First-principles data

According to DFT-PBEsol, the (100) surface of BaIr2In5 (Immm) (8.7 Å film) has a surface energy of 0.97 J/m2.